DFT results

CeCoF₆Rb (Imma)
functional: HSE
theoretical smallest valence-to-conduction band separation at the same k-point: 4.39 eV

Na₅NbP₄Sr (Cc)
functional: HSE
theoretical smallest valence-to-conduction band separation at the same k-point: 2.10 eV
theoretical Eg (with SOC): 1.91 eV

C₁₂H₈O₄ (P-1)
functional: HSE
theoretical smallest valence-to-conduction band separation at the same k-point: 3.19 eV
theoretical Eg (with SOC): 3.13 eV

Cl₂PdTe (P-1)
functional: HSE
theoretical smallest valence-to-conduction band separation at the same k-point: 1.84 eV
theoretical Eg (with SOC): 1.72 eV
theoretical direct band gap with SOC: 1.81 eV

Ag₃Cl₂F (I4/mmm)
functional: HSE
theoretical smallest valence-to-conduction band separation at the same k-point: 3.75 eV
theoretical Eg (with SOC): 2.06 eV

AlOF (P41212)
functional: r²SCAN
theoretical smallest valence-to-conduction band separation at the same k-point: 5.99 eV

Cd(BrO₃)₂·2H₂O (P2₁2₁2₁)
functional: HSE
theoretical smallest valence-to-conduction band separation at the same k-point: 5.92 eV
theoretical Eg (with SOC): 5.87 eV

Ba2ZnS2F2 (P-4m2)
functional: r²SCAN
theoretical smallest valence-to-conduction band separation at the same k-point: 2.67 eV

La4AsN2Te2 (C2/m)
functional: HSE
theoretical smallest valence-to-conduction band separation at the same k-point: 0.81 eV

K₃LiO₇P₂ (C222₁)
functional: HSE
theoretical smallest valence-to-conduction band separation at the same k-point: 6.90 eV
theoretical Eg (with SOC): 6.88 eV

C₃H₆IN₃S₂ (C2/c)
functional: HSE
theoretical smallest valence-to-conduction band separation at the same k-point: 3.47 eV
theoretical Eg (with SOC): 3.26 eV
theoretical direct band gap with SOC: 3.28 eV

AsCuO₄ (C2/m)
functional: HSE
theoretical smallest valence-to-conduction band separation at the same k-point: 2.49 eV
theoretical Eg (with SOC): 2.24 eV

Ba₆Mn₅OS₁₅ (C222₁)
functional: HSE
theoretical smallest valence-to-conduction band separation at the same k-point: 0.59 eV

GdS₃Tl₃ (P2₁/m)
functional: HSE
theoretical smallest valence-to-conduction band separation at the same k-point: 1.86 eV
theoretical Eg (with SOC): 1.47 eV

KPu₄S₈ (C2/m)
functional: HSE
theoretical smallest valence-to-conduction band separation at the same k-point: 0.23 eV

Br₅LaLiRb (C2/c)
functional: HSE
theoretical smallest valence-to-conduction band separation at the same k-point: 5.36 eV
theoretical Eg (with SOC): 5.24 eV
theoretical direct band gap with SOC: 5.24 eV

Rb₂Te₂Zn (Ibam)
functional: HSE
theoretical smallest valence-to-conduction band separation at the same k-point: 3.01 eV
theoretical Eg (with SOC): 2.76 eV
theoretical direct band gap with SOC: 2.76 eV

Cu₂NiO₄ (C2/m)
functional: HSE
theoretical smallest valence-to-conduction band separation at the same k-point: 1.90 eV

IrSbTe (P213)
functional: HSE
theoretical smallest valence-to-conduction band separation at the same k-point: 1.61 eV
theoretical Eg (with SOC): 1.22 eV
theoretical direct band gap with SOC: 1.55 eV

Li₄O₆PdSb (C2)
functional: HSE
theoretical smallest valence-to-conduction band separation at the same k-point: 2.16 eV

ClO₈Si₂Sm₃ (Pnma)
functional: r²SCAN
remark: 4f levels left out
theoretical smallest valence-to-conduction band separation at the same k-point: 5.10 eV

FrPo₂Y (P6₃/mmc)
functional: HSE
theoretical smallest valence-to-conduction band separation at the same k-point: 1.88 eV
theoretical Eg (with SOC): 0.86 eV
theoretical direct band gap with SOC: 1.02 eV

K3V5S10 (P1)
functional: HSE
theoretical smallest valence-to-conduction band separation at the same k-point: 0.83 eV

Mg₃SSe₂ (Immm)
functional: HSE
theoretical smallest valence-to-conduction band separation at the same k-point: 2.89 eV
theoretical Eg (with SOC): 2.81 eV